First-principles data

[r2SCAN meta-GGA] Fe3B2 in P4/mbm: elastic constant (C11) = 456 GPa, elastic constant (C12) = 123 GPa, elastic constant (C13) = 152 GPa, elastic constant (C33) = 347 GPa, elastic constant (C44) = 191 GPa, elastic constant (C66) = 151 GPa
[r2SCAN meta-GGA] AgGa in Pnma: elastic constant (C44) = 43.1 GPa, elastic constant (C55) = 11.1 GPa, elastic constant (C66) = 35.3 GPa
[r2SCAN meta-GGA] CuAlTeSe in Cc: elastic constant (C46) = -1.0 GPa
[r2SCAN meta-GGA] CNTS in P1: elastic constant (C11) = 95.3 GPa, elastic constant (C12) = 63.6 GPa, elastic constant (C13) = 64.1 GPa, elastic constant (C22) = 99.7 GPa, elastic constant (C23) = 65.4 GPa, elastic constant (C33) = 103 GPa
[r2SCAN meta-GGA] AlV4Se8 in F-43m: elastic constant (C11) = 113 GPa, elastic constant (C12) = 45.4 GPa, elastic constant (C44) = 46.9 GPa
[r2SCAN meta-GGA] Ta2Ni4Zn3 in P-3m1: elastic constant (C11) = 302 GPa, elastic constant (C12) = 156 GPa, elastic constant (C13) = 119 GPa, elastic constant (C33) = 327 GPa, elastic constant (C44) = 38.0 GPa, elastic constant (C14) = 42.4 GPa
[r2SCAN+rVV10] PdGeO4 in C2/m: elastic constant (C11) = 52.9 GPa, elastic constant (C12) = 27.9 GPa, elastic constant (C13) = 39.5 GPa, elastic constant (C22) = 371 GPa, elastic constant (C23) = 94.4 GPa, elastic constant (C33) = 392 GPa
[r2SCAN+rVV10] C30H30Er2N2O16 in P-1: elastic constant (C24) = 1.7 GPa, elastic constant (C25) = 0.8 GPa, elastic constant (C26) = 12.9 GPa, elastic constant (C34) = -1.9 GPa, elastic constant (C35) = 0.5 GPa, elastic constant (C36) = -11.6 GPa
[r2SCAN+rVV10] Rb3BP2 in C2/c: elastic constant (C44) = 10.8 GPa, elastic constant (C55) = 12.5 GPa, elastic constant (C66) = 7.5 GPa, elastic constant (C15) = -6.7 GPa, elastic constant (C25) = 2.1 GPa, elastic constant (C35) = 1.3 GPa
[r2SCAN meta-GGA] sodium yttrium orthosilicate in Pnma: elastic constant (C44) = 49.6 GPa, elastic constant (C55) = 59.3 GPa, elastic constant (C66) = 55.8 GPa
[r2SCAN+U] pyrochlore Y2Mn2O7: elastic constant (C11) = 360 GPa, elastic constant (C12) = 128 GPa, elastic constant (C44) = 124 GPa
[r2SCAN meta-GGA] Y4NiRh in C2/c (remark: elastically unstable): elastic constant (C46) = 4.3 GPa
[r2SCAN+U] LiSrCoF6 in P21/c: elastic constant (C46) = -8.0 GPa
[r2SCAN meta-GGA] Mn2Pd2Au3 in C2/m: elastic constant (C11) = 205 GPa, elastic constant (C12) = 133 GPa, elastic constant (C13) = 106 GPa, elastic constant (C22) = 181 GPa, elastic constant (C23) = 120 GPa, elastic constant (C33) = 200 GPa
[r2SCAN meta-GGA] BiSc3S6 in P21/m: elastic constant (C11) = 120 GPa, elastic constant (C12) = 31.7 GPa, elastic constant (C13) = 54.4 GPa, elastic constant (C22) = 130 GPa, elastic constant (C23) = 56.0 GPa, elastic constant (C33) = 141 GPa
[r2SCAN meta-GGA] Mg2Co12P7 in P-6: elastic constant (C11) = 332 GPa, elastic constant (C12) = 164 GPa, elastic constant (C13) = 145 GPa, elastic constant (C33) = 274 GPa, elastic constant (C44) = 111 GPa
[r2SCAN+rVV10] ordered WTe0.5SeS0.5 in P3m1: elastic constant (C11) = 199 GPa, elastic constant (C12) = 43.5 GPa, elastic constant (C13) = 11.3 GPa, elastic constant (C33) = 50.5 GPa, elastic constant (C44) = 16.6 GPa, elastic constant (C14) = -0.1 GPa
[r2SCAN meta-GGA] SrNiIO6 in C2: elastic constant (C44) = 42.4 GPa, elastic constant (C55) = 45.4 GPa, elastic constant (C66) = 53.3 GPa, elastic constant (C15) = 16.2 GPa, elastic constant (C25) = -20.6 GPa, elastic constant (C35) = -0.6 GPa
[r2SCAN+U] Mn2Fe3V(PO4)6 in R3: elastic constant (C11) = 233 GPa, elastic constant (C12) = 105 GPa, elastic constant (C13) = 87.8 GPa, elastic constant (C33) = 202 GPa, elastic constant (C44) = 47.9 GPa, elastic constant (C14) = -0.3 GPa
[r2SCAN meta-GGA] Zn2B2O5 in P-1: elastic constant (C45) = -12.9 GPa, elastic constant (C46) = 6.9 GPa, elastic constant (C56) = -10.7 GPa
[r2SCAN meta-GGA] AlGeO3 in P-31m: elastic constant (C11) = 336 GPa, elastic constant (C12) = 91.6 GPa, elastic constant (C13) = 70.2 GPa, elastic constant (C33) = 215 GPa, elastic constant (C44) = 47.2 GPa, elastic constant (C15) = -20.1 GPa
[r2SCAN+rVV10] PtIrTe4 in P2/m: elastic constant (C11) = 63.0 GPa, elastic constant (C12) = 30.3 GPa, elastic constant (C13) = 31.9 GPa, elastic constant (C22) = 163 GPa, elastic constant (C23) = 55.3 GPa, elastic constant (C33) = 162 GPa
[r2SCAN meta-GGA] Ti4Nb5In2 in C2/m: elastic constant (C11) = 173 GPa, elastic constant (C12) = 127 GPa, elastic constant (C13) = 95.5 GPa, elastic constant (C22) = 169 GPa, elastic constant (C23) = 118 GPa, elastic constant (C33) = 182 GPa
[r2SCAN meta-GGA] CaB2S4 in Cccm: elastic constant (C44) = 20.9 GPa, elastic constant (C55) = 28.9 GPa, elastic constant (C66) = 35.1 GPa
[r2SCAN meta-GGA] YScPdAu in Amm2: elastic constant (C44) = 18.5 GPa, elastic constant (C55) = 31.8 GPa, elastic constant (C66) = 44.6 GPa
[r2SCAN meta-GGA] InNb4O5F in P4/mmm: elastic constant (C11) = 443 GPa, elastic constant (C12) = 89.5 GPa, elastic constant (C13) = 71.4 GPa, elastic constant (C33) = 200 GPa, elastic constant (C44) = 48.4 GPa, elastic constant (C66) = 107 GPa
[r2SCAN+rVV10] CuTiPS5 in P-1: elastic constant (C45) = 0.9 GPa, elastic constant (C46) = 1.1 GPa, elastic constant (C56) = 3.8 GPa
[r2SCAN meta-GGA] Ba3GaSn3 in C2/m: elastic constant (C46) = -1.1 GPa
[r2SCAN meta-GGA] RbCr3S5 in C2/m: elastic constant (C46) = -0.5 GPa
[r2SCAN meta-GGA] Tb6Co2Ga in Immm: elastic constant (C11) = 100 GPa, elastic constant (C12) = 33.9 GPa, elastic constant (C13) = 38.3 GPa, elastic constant (C22) = 90.3 GPa, elastic constant (C23) = 33.9 GPa, elastic constant (C33) = 93.6 GPa
[r2SCAN meta-GGA] TiNiAg in I4mm: elastic constant (C11) = 203 GPa, elastic constant (C12) = 155 GPa, elastic constant (C13) = 110 GPa, elastic constant (C33) = 204 GPa, elastic constant (C44) = 74.9 GPa, elastic constant (C66) = 107 GPa
[r2SCAN meta-GGA] BiScWO6 in P-31c: elastic constant (C11) = 277 GPa, elastic constant (C12) = 128 GPa, elastic constant (C13) = 95.8 GPa, elastic constant (C33) = 157 GPa, elastic constant (C44) = 72.5 GPa, elastic constant (C15) = 19.4 GPa